First-principles data

compound; symmetry; system; method; remark; result
Ge7Si; P3m1; Mn(Si) center, substitution level 1/4; SCAN; doubtful: the moment doesn't fit the electron count, so bands are partly filled on this k-mesh; calculated gap between filled and empty levels 0.000 eV
Li6Sb2Se3S3; P1; -; GGA-PBEsol; -; "density 3.524 g/cm³; mean distance to the nearest neighbour 2.489 Å; lattice constant a 7.190 Å; lattice constant b 7.208 Å; lattice constant c 7.692 Å; mean distance from S to its 5 nearest neighbours 2.494 Å"
Ca2InN; P2_1/m; S(N) center, substitution level 1/8; MACE-MPA-0 (machine-learned potential); -; substitution energy -1.95 eV
CdZn3O4; P3m1; Ga substituting for Zn (site 2 of 3), 1 in 12; LDA; -; calculated gap between filled and empty levels 0.000 eV